Calculated properties

a single Rh adatom at a B step (with a triangular microfacet), with Cu in every second site of its edge, of Rh(111) by transition-state theory on r2SCAN+rVV10 with PBEsol's prefactor (remark: this method missed its lab check on barriers; the adatom is metastable, as it's lower once it enters or rearranges the surface; the slab's magnetism may be an artefact; the added element's arrangement is assumed; the prefactor is assumed, and may be tenfold off) → rate constant k(25 °C) per path for descent of the step by the exchange mechanism 9.5e+10 s⁻¹
Si-substituted Pca2₁ HfO2, 6.25% of cation sites, (111) film, equibiaxial strain -1%, one SQS realization, cell contents Hf30Si2O64 by HSE06 on r2SCAN+rVV10 geometries (remark: not checked against measurements) → theoretical Eg (counting any defect levels) 6.0 eV
amorphous HfO2 (6.7 F nm⁻²), reaction Hf(acac)3* + F* + Sn(acac)2(g) → Hf(acac)4* + SnF(acac)(g) at a top Hf atom (originally bonded to 5 F and 1 O), periodic surface cell, 1.19 nm² in area by rev-vdW-DF2//r2SCAN+rVV10 (remark: not checked against measurements; a state may be metastable; crowded by its periodic images; one patch of a glass that a learned potential made; the surface is metastable, as it has a lower form) → ΔE_rxn for the ligand-uptake step 0.11 eV
6.25 cat.% La-doped monoclinic (P21/c) ZrO2 with charge-compensating vacancies on 1.56% of the oxygen sites and the dopants filling consecutive cation planes perpendicular to the c axis of the polar phase, Zr30La2O63 supercell, cell shape and volume relaxed to zero stress by r2SCAN+rVV10 → direction-averaged clamped-strain static permittivity 20.3, smallest principal value of εr^S (static) 16.9, middle principal static relative permittivity at fixed strain 21.2, maximum principal value of the clamped static dielectric tensor (constant strain) 22.8
SiFI2/RuSi(110) (CsCl-type, Ru/Si-terminated) by RPBE//rev-vdW-DF2 (remark: the same calculation in rev-vdW-DF2 missed its lab check) → ΔE_form (ref. HF(g), SiH4(g), HI(g), H2(g)) -3.27 eV
antipolar orthorhombic (Pbca) ZrO2 co-doped with 6.25 cat.% In and 6.25 cat.% Nb, cell and ions relaxed to zero stress, single Zr28In2Nb2O64 SQS cell by r2SCAN+rVV10 → cell volume per cation 33.52 Å³
Al(N(CH3)2)I2 fragment on the aluminum-terminated Al3Ti(110) surface by detailed balance with unit sticking on r2SCAN+rVV10//rev-vdW-DF2 (remark: the same calculation in rev-vdW-DF2 missed its lab check on binding energies) → desorption rate constant at 200 °C, log10(k/s⁻¹) -10.4, desorption rate constant at 300 °C, log10(k/s⁻¹) -5.3, desorption rate constant at 400 °C, log10(k/s⁻¹) -1.8
bilayer α-In2Se3 with AcBbA BcCaB stacking (tetrahedral sides facing each other), at 2 GPa vertical pressure, sites listed from the bottom up, capitals for anions by r2SCAN+rVV10 (remark: not checked against measurements; a layer's own planes slip at some shifts, so it may keep its form only by symmetry) → valence-band maximum (VBM) aligned to the vacuum above the slab (at a fraction 0.30 of the Γ→M line) -6.745 eV, fraction of the VBM state localized on layer 1 from the bottom 17 %, fraction of the VBM state localized on layer 2 from the bottom 83 %, conduction band minimum at Γ relative to the top vacuum level -5.805 eV, layer-projected weight of the conduction band minimum (CBM) on layer 1 from the bottom 47 %, layer-projected weight of the conduction band minimum (CBM) on layer 2 from the bottom 53 %
CCCC/RhAl(110) with mixed Al/Rh termination by optB88-vdW//rev-vdW-DF2 (remark: the same calculation in rev-vdW-DF2 missed its lab check) → formation energy referenced to gas-phase CH4 and H2 8.01 eV
bare Cu(111) slab, inhibitor layer of hexanethiol (bound by HexSH → C6H13S* + ½ H2), inhibitor coverage 0.7 nm⁻² (molecules), 1.48 nm² cell by r2SCAN+rVV10 → van der Waals surface coverage 0.29, maximum pinhole diameter 8.1 angstrom, mean z_top of the molecules above the surface 4.4 angstrom
the gas-phase ion-pair formation e⁻ + InMe2(CF3) → InMe2⁺ + CF3⁻ + e⁻ by B2GP-PLYP-D3(BJ)//ωB97X-D3(BJ) (remark: not checked against measurements) → Eth (thermochemical, 0 K) 6.87 eV
fluorinated alpha-Al2O3(0001), 15.3 F/nm², ligand transfer F* + CCl4 → Cl* + CFCl3, which hands Cl to a top Al atom (originally bonded to 3 O and 3 F), periodic surface cell, 1.37 nm² in area by ωB97M-V//r2SCAN+rVV10 (remark: not checked against measurements) → reaction energy from the separated reactants to the separated products, in the surface's lowest form found 0.85 eV
one Na interstitial in carbon-doped oxide (SiCOH) with one in four bridges being CH2, net charge +1, mean of the cells by HSE06 on r2SCAN geometries (remark: not checked against measurements; the glass is a bond-switching model) → Em (10 Å, from lowest-energy site) 0.68 eV
amorphous InGaZnO4 of low density (4.75 g/cm³), O atom (bonded to 1 In and 2 Ga; 2.97 Å from the defect) at an O vacancy holding one H (charge +1; as H on metal; the missing O was bonded to 1 In, 1 Ga and 2 Zn; nearest metals Zn at 1.7 Å, Zn at 1.9 Å, Ga at 2.2 Å, In at 2.5 Å and Zn at 3.1 Å) by LAK on r2SCAN geometries (remark: such values missed their lab check; a learned potential made the glass) → nuclear quadrupole coupling constant C_Q of ¹⁷O 5.92 MHz
zinc blende ZnO with Mg on 50% of the cation sites, stress-free, one quasi-random Zn24Mg24O48 cell by HSE06 on r2SCAN+rVV10 geometries (remark: this method missed its lab check) → theoretical Eg (counting any defect levels) 3.6 eV
the reaction SiI2OCH(CH3)2* → CH3CH(CH3)O* + SiI2* on Si-terminated C54-TiSi2(111) by harmonic transition-state theory on RPBE//rev-vdW-DF2 → lg(k_fwd/s⁻¹) at 200 °C 8.8, lg(k_fwd/s⁻¹) at 300 °C 9.6, lg(k_fwd/s⁻¹) at 400 °C 10.1, log10 of the reverse rate coefficient in s⁻¹ per surface site at 300 °C, for unit coverages of the reacting species 11.2
amorphous Al3O3N, one Ar atom, at one cell's bottleneck, in a ring of 7 Al, 2 N and 5 O atoms, centred 0.81 Å from the nearest atom of the undisturbed glass, closest contact Ar to Al 2.39 Å by r2SCAN+rVV10 (remark: a learned potential made the glass; bonds of the glass change; a lower path may be missing) → length of the activated jump 2.7 angstrom, maximum net host-atom displacement Δr_max for the jump 1.0 angstrom, migration energy Em for that individual jump from its shallower side, computed with coarser settings 0.65 eV, saddle-point energy of that single hop relative to its lower-energy endpoint (lower-precision settings) 0.83 eV
gas-phase reaction Al(CH3CH(CH2)CH3)2(Me-amd) → Al(CH3CH(CH2)CH3)(Me-amd)(CH3) + CH3CHCH2, Me-amd: N,N'-dimethylacetamidinate by ωB97M(2)//PBE0-D3(BJ) (remark: the same calculation in ωB97M-V missed its lab check on main-group barriers) → ΔH‡ at 298 K for one step 226.2 kJ/mol
diamond cubic Si, Cl interstitial (Cl_{i}), M_tot = 0 μ_B at q = +1, M_tot = 1 μ_B at q = 0 by HSE06 (remark: depends on the cell's size) → (+1/0) level relative to the valence band maximum 1.07 eV, (+1/0) level's depth below the conduction band minimum 0.07 eV
the gas-phase dissociative ionization e⁻ + TeH(NEtMe) → TeH⁺ + NEtMe + 2 e⁻ by ωB97M-V//ωB97X-D3(BJ) (remark: not checked against measurements) → Eth (thermochemical, 0 K) 10.66 eV
gas-phase reaction Zr(iBu)Cl3 → ZrCl3 + iBu by ωB97M-V//PBE0-D3(BJ) (remark: not checked against measurements) → enthalpy of bond dissociation at 298 K 283.6 kJ/mol, ΔG (298 K, 1 bar) 227 kJ/mol, ΔG (500 K, 1 bar) 187 kJ/mol, ΔG (700 K, 1 bar) 147 kJ/mol
single W-for-Co substitution 1.9 Å under the mixed Co–Si termination of CoSi2(110) by rev-vdW-DF2 → perpendicular height of tungsten measured from the outermost atoms of the clean surface -1.20 angstrom, W off-centering distance 0.74 angstrom, d_min(W–Si) 2.47 angstrom, partial charge on W from Bader analysis -0.07 e, Δr_max (host atoms) 0.76 angstrom
gas-phase electron-impact dissociative ionization e + WF3 → WF2⁺ + F + 2e by PBE0-D3(BJ)//ωB97X-D3(BJ) (remark: not checked against measurements; a ground state's spin is unsure) → Eth (thermochemical, 0 K) 13.78 eV
gaseous RuO2, name: ruthenium dioxide by ωB97M-V//ωB97X-D3(BJ) → Ru 5s weight in the excess-electron MO of the relaxed anion 49 %, Ru 4d weight in the excess-electron MO of the relaxed anion 29 %, O 2p weight in the excess-electron MO of the relaxed anion 16 %, fraction of the relaxed anion's excess-electron orbital outside the occupied free-atom shells 5 %, excess-electron orbital RMS radius (optimised anion) 1.7 angstrom